BaNiO3 (space group P63mc), Sc substituting for Ba, 1 in 6; hybrid DFT (HSE06); calculated widest gap near the Fermi level: 1.747 eV; calculated gap between filled and empty levels: 0.000 eV; net spin moment of the cell: 1 μB; largest spin moment on one atom: 0.498 μB